Simulation summary

Formula; System; Method; Remark; Binding-energy shift of the Si 2p photoemission line from its mean position in the defect-free Si interior [eV]; Initial-state part of ΔEB(Si 2p) w.r.t. the mean EB of interior sites in the Si with the defect absent [eV]; ΔBE(Si 2p), final-state term, w.r.t. mean line inside defect-free Si [eV]
SiO2/Si(110); "Si atom (bonded to 1 O at 1.88 Å and 3 Si at 2.34 to 2.37 Å; 2.5 Å from the defect's centre; 0.8 Å into the Si from the interface) at interstitial H (charge +1; 1.3 Å into the amorphous SiO2 from the interface) in a stack"; PBEsol ΔSCF on HSE06 geometries; "atoms' shifts narrowly missed their lab check; one small model of the interface; the frozen core made Si's shifts 12% too large in test molecules"; 1.34; 1.29; 0.05